Simulation summary

Within HSE06 ΔSCF on r2SCAN geometries, a hydroxyl's O at interstitial H (charge -1; with two electrons trapped on metals) in amorphous InGaZnO4 with a low mass density of 5.53 g cm⁻³ (remark: a learned potential made the glass; some sites may ionize in a larger cell; some sites aren't minima in HSE06; most sites include a lasting rearrangement of the glass; most sites are probably less stable than at charge +1) is found to have an O 1s binding energy shift scatter (1σ, 32 sites) of 0.65 eV.
A hydroxyl's O at interstitial H (charge -1; with two electrons trapped on metals) in amorphous 3:1:1 indium-gallium-zinc oxide was studied in r2SCAN ΔSCF (remark: a learned potential made the glass; most sites may ionize in a larger cell; most sites include a lasting rearrangement of the glass; most sites are probably less stable than at charge +1), where its O 1s binding energy shift scatter (1σ, 15 sites) equals 0.37 eV.
Within LAK ΔSCF on r2SCAN geometries, a hydroxyl's O at interstitial H (charge +1) in non-crystalline In-Zn oxide of metal composition In:Zn = 1:3 (remark: a learned potential made the glass; some sites include a lasting rearrangement of the glass) is found to have an O 1s binding energy shift scatter (1σ, 15 sites) of 0.34 eV.
Within LAK ΔSCF on r2SCAN geometries, the O atom (of those within 4 Å) whose 1s level changes most at interstitial H (charge -1) in non-crystalline Ga-Zn oxide of metal composition Ga:Zn = 1:5 (remark: not checked against measurements; a learned potential made the glass; some sites include a lasting rearrangement of the glass; most sites probably have a lower form) is found to have an O 1s binding energy shift scatter (1σ, 8 sites) of 0.56 eV.
Within LAK ΔSCF on r2SCAN geometries, a hydroxyl's O at interstitial H (charge -1; with two electrons trapped on metals) in amorphous 2:3:1 indium-gallium-zinc oxide (remark: a learned potential made the glass; some sites may ionize in a larger cell; some sites include a lasting rearrangement of the glass; most sites are probably less stable than at charge +1) is found to have an O 1s binding energy shift scatter (1σ, 8 sites) of 0.38 eV.
A hydroxyl's O at interstitial H (charge -1; with two electrons trapped on metals) in non-crystalline In-Ga oxide of metal composition In:Ga = 2:1 was studied in LAK ΔSCF on r2SCAN geometries (remark: a learned potential made the glass; some sites may ionize in a larger cell; some sites aren't minima in HSE06; some sites include a lasting rearrangement of the glass; most sites are probably less stable than at charge +1), where its O 1s binding energy shift scatter (1σ, 8 sites) equals 0.76 eV.
Within LAK ΔSCF on r2SCAN geometries, a hydroxyl's O at interstitial H (charge +1) in amorphous 4:1:1 indium-gallium-zinc oxide (remark: a learned potential made the glass; some sites aren't minima in HSE06; some sites include a lasting rearrangement of the glass) is found to have an O 1s binding energy shift scatter (1σ, 16 sites) of 0.42 eV.
Within LAK ΔSCF on r2SCAN geometries, a hydroxyl's O at interstitial H (charge -1; with two electrons trapped on metals) in amorphous In-Zn oxide (In:Zn = 1:2) (remark: a learned potential made the glass; most sites may ionize in a larger cell; some sites include a lasting rearrangement of the glass; most sites are probably less stable than at charge +1) is found to have an O 1s binding energy shift scatter (1σ, 8 sites) of 0.57 eV.